DFT results

TM predicts that Ag2Te2O7 [Imma] has a density of states within about 0.4 eV of the Fermi level of 0.321 states/eV per atom.
mBJ gives LaLi₄Sb₃O₈ [I4mm] a mean electron mass of 0.28 m_e.
vdW-DF2 gives Al₂BaS₄ [Cccm] a hole mass (harmonic mean over directions) of 0.864 m_e.
r2SCAN gives CdIn2SnAs3P [Cm] (remark: doubtful: the gap is so narrow that the bands may be inverted) a mean electron mass of 0.02 m_e.
HSE06 gives Sr₄TeSeH₄ [P2/m] (remark: doubtful) a hole mass (harmonic mean over directions) of 0.737 m_e.
PBEsol+U gives Zn2PbMnO6 [R3] (remark: doubtful) a hole mass (harmonic mean over directions) of 3.150 m_e.
r2SCAN predicts that substitutional lithium on the magnesium site in CuMgCa [P2₁/c] (substituted fraction x = 1/8) has a density of states within about 0.4 eV of the Fermi level of 0.524 states/eV per atom.
r2SCAN+SOC predicts that substitutional vanadium on the molybdenum site in MoN [P3m1] (substituted fraction x = 1/18) has a density of states within about 0.4 eV of the Fermi level of 0.540 states/eV per atom.
GW (G0W0@HSE06) gives KB₃H₈ [P2₁/m] a calculated widest gap near the Fermi level of 9.171 eV and a calculated gap between filled and empty levels of 9.171 eV.
HSE06 gives a neutral lead-on-indium antisite defect in a sheet of PbIn₂F₄ (pure-element reservoirs, 28-atom supercell) (remark: doubtful: it includes the strain energy of another functional's geometry) a defect formation energy of 1.7 eV.
r2SCAN predicts that the (11-20) surface of InAu2Sb [R-3m] (6.3 Å film) (remark: doubtful: the cell's symmetry or starting geometry may have kept it from a lower structure) has a surface energy of 0.7 J/m2.
r2SCAN predicts that the (100) surface of Ba2HgSb2 [Cmc21] (4.9 Å film) has an ionization energy of 2.8 eV.